Computed values

1. BaGaSnH in No. 156: DFT-r2SCAN 5s-projected electron count per Sn site in the occupied bands 1.4, centroid of the occupied Sn 5s PDOS (E_VBM = 0) -7.14 eV, 5p-projected electron count per Sn site in the occupied bands 3.3, centroid of the occupied Sn 5p PDOS (E_VBM = 0) -1.78 eV, 1s-projected electron count per H site in the occupied bands 1.2, centroid of the occupied H 1s PDOS (E_VBM = 0) -4.56 eV
2. BaMnIrP2 in No. 119: DFT-r2SCAN 3p-projected electron count per P site in the occupied bands 4.0, E_F-referenced center of mass of the occupied P 3p partial DOS -4.15 eV
3. ZnNiCr4O8 in No. 8: r²SCAN+U 3d-projected electron count per Zn site in the occupied bands 9.9, centroid of the occupied Zn 3d PDOS (E_VBM = 0) -5.19 eV, 3d-projected electron count per Ni site in the occupied bands 8.1, centroid of the occupied Ni 3d PDOS (E_VBM = 0) -3.63 eV, 3d-projected electron count per Cr site in the occupied bands 4.1, centroid of the occupied Cr 3d PDOS (E_VBM = 0) -2.23 eV
4. BaAg8As4 in No. 87: DFT-r2SCAN 4p-projected electron count per As site in the occupied bands 4.2, E_F-referenced center of mass of the occupied As 4p partial DOS -2.69 eV
5. Ta5Mo2 in No. 12: DFT-r2SCAN 5d-projected electron count per Ta site in the occupied bands 4.0, E_F-referenced center of mass of the occupied Ta 5d partial DOS -1.93 eV, 4d-projected electron count per Mo site in the occupied bands 5.3, E_F-referenced center of mass of the occupied Mo 4d partial DOS -2.08 eV
6. Cm(IO3)3 in No. 14: DFT-r2SCAN number of electrons in occupied 6d states per curium atom 1.2, occupied Cm 6d band center relative to the VBM -3.66 eV, number of electrons in occupied 5f states per curium atom 7.1, occupied Cm 5f band center relative to the VBM -0.46 eV, 5p-projected electron count per I site in the occupied bands 2.2, centroid of the occupied I 5p PDOS (E_VBM = 0) -5.27 eV
7. SrAgGaF6 in No. 163: DFT-r2SCAN 4d-projected electron count per Ag site in the occupied bands 10, centroid of the occupied Ag 4d PDOS (E_VBM = 0) -0.60 eV, 4s-projected electron count per Ga site in the occupied bands 0.4, centroid of the occupied Ga 4s PDOS (E_VBM = 0) -6.94 eV, 4p-projected electron count per Ga site in the occupied bands 0.5, centroid of the occupied Ga 4p PDOS (E_VBM = 0) -5.04 eV
8. Na2CeBiSe4 in P2/m: r²SCAN+rVV10 5d-projected electron count per Ce site in the occupied bands 1.8, 4f-projected electron count per Ce site in the occupied bands 1.2, centroid of the occupied Ce 4f PDOS (E_VBM = 0) -0.27 eV, 6s-projected electron count per Bi site in the occupied bands 2.0, centroid of the occupied Bi 6s PDOS (E_VBM = 0) -11.13 eV, 6p-projected electron count per Bi site in the occupied bands 2.2
9. Th6TcPb2 in No. 189: DFT-r2SCAN 6s-projected electron count per Pb site in the occupied bands 1.4, E_F-referenced center of mass of the occupied Pb 6s partial DOS -8.75 eV, 6p-projected electron count per Pb site in the occupied bands 2.7, E_F-referenced center of mass of the occupied Pb 6p partial DOS -2.09 eV
10. SrAl in No. 194: r²SCAN+rVV10 3p-projected electron count per Al site in the occupied bands 2.8, E_F-referenced center of mass of the occupied Al 3p partial DOS -1.94 eV
11. YNiAs in P-6m2: DFT-r2SCAN 4p-projected electron count per As site in the occupied bands 4.0, E_F-referenced center of mass of the occupied As 4p partial DOS -3.75 eV
12. InF in No. 57: r²SCAN+rVV10 5s-projected electron count per In site in the occupied bands 1.5, centroid of the occupied In 5s PDOS (E_VBM = 0) -3.31 eV, 5p-projected electron count per In site in the occupied bands 0.8, centroid of the occupied In 5p PDOS (E_VBM = 0) -4.45 eV, 2p-projected electron count per F site in the occupied bands 5.5, centroid of the occupied F 2p PDOS (E_VBM = 0) -5.98 eV
13. Pt3CuGa in No. 15: DFT-r2SCAN 5d-projected electron count per Pt site in the occupied bands 9.1, E_F-referenced center of mass of the occupied Pt 5d partial DOS -3.23 eV, 3d-projected electron count per Cu site in the occupied bands 9.7, E_F-referenced center of mass of the occupied Cu 3d partial DOS -2.59 eV, 4s-projected electron count per Ga site in the occupied bands 1.2, E_F-referenced center of mass of the occupied Ga 4s partial DOS -7.72 eV
14. KNa4GaO4 in No. 61: DFT-r2SCAN 2p-projected electron count per O site in the occupied bands 5.2, centroid of the occupied O 2p PDOS (E_VBM = 0) -0.81 eV
15. Na2InAcF8 in No. 10: DFT-r2SCAN 5s-projected electron count per In site in the occupied bands 0.5, centroid of the occupied In 5s PDOS (E_VBM = 0) -4.05 eV, 5p-projected electron count per In site in the occupied bands 0.5, centroid of the occupied In 5p PDOS (E_VBM = 0) -2.57 eV, 6d-projected electron count per Ac site in the occupied bands 0.8, centroid of the occupied Ac 6d PDOS (E_VBM = 0) -2.31 eV
16. Tl2Ag2ThS4 in No. 12: r²SCAN+rVV10 5f-projected electron count per Th site in the occupied bands 0.7, centroid of the occupied Th 5f PDOS (E_VBM = 0) -1.45 eV, 3p-projected electron count per S site in the occupied bands 4.6, centroid of the occupied S 3p PDOS (E_VBM = 0) -2.26 eV
17. C14H13N5O2S in P-1: r²SCAN+rVV10 2p-projected electron count per C site in the occupied bands 2.7, centroid of the occupied C 2p PDOS (E_VBM = 0) -5.14 eV, 1s-projected electron count per H site in the occupied bands 0.7, centroid of the occupied H 1s PDOS (E_VBM = 0) -5.53 eV, 2p-projected electron count per O site in the occupied bands 4.4, centroid of the occupied O 2p PDOS (E_VBM = 0) -4.04 eV
18. Rb2Ni2CoS4 in No. 69: DFT-r2SCAN 3p-projected electron count per S site in the occupied bands 4.8, centroid of the occupied S 3p PDOS (E_VBM = 0) -4.19 eV
19. Cs2CdSnCl6 in Fm-3m: r²SCAN+rVV10 5p-projected electron count per Sn site in the occupied bands 1.4, 3p-projected electron count per Cl site in the occupied bands 5.6, centroid of the occupied Cl 3p PDOS (E_VBM = 0) -2.90 eV
20. Mn2NiZn9 in No. 2: DFT-r2SCAN 3d-projected electron count per Mn site in the occupied bands 5.8, E_F-referenced center of mass of the occupied Mn 3d partial DOS -2.99 eV, 3d-projected electron count per Ni site in the occupied bands 9.1, E_F-referenced center of mass of the occupied Ni 3d partial DOS -1.78 eV, 3d-projected electron count per Zn site in the occupied bands 10, E_F-referenced center of mass of the occupied Zn 3d partial DOS -7.87 eV
21. LaPdCuAu in R3m: DFT-r2SCAN 3d-projected electron count per Cu site in the occupied bands 9.8, E_F-referenced center of mass of the occupied Cu 3d partial DOS -2.47 eV, 5d-projected electron count per Au site in the occupied bands 9.6, E_F-referenced center of mass of the occupied Au 5d partial DOS -5.01 eV
22. Rb2LiPbBr5 in No. 36: r²SCAN+rVV10 4p-projected electron count per Rb site in the occupied bands 6.0, centroid of the occupied Rb 4p PDOS (E_VBM = 0) -9.16 eV, 6s-projected electron count per Pb site in the occupied bands 2.0, centroid of the occupied Pb 6s PDOS (E_VBM = 0) -6.33 eV, 6p-projected electron count per Pb site in the occupied bands 1.4, 4p-projected electron count per Br site in the occupied bands 5.6
23. NdTb3S6 in No. 11: DFT-r2SCAN 5d-projected electron count per Nd site in the occupied bands 1.8, 5d-projected electron count per Tb site in the occupied bands 1.8, 3p-projected electron count per S site in the occupied bands 4.7, centroid of the occupied S 3p PDOS (E_VBM = 0) -2.13 eV
24. Sr2Sb2Te in No. 139: r²SCAN+rVV10 5p-projected electron count per Te site in the occupied bands 5.4, E_F-referenced center of mass of the occupied Te 5p partial DOS -2.71 eV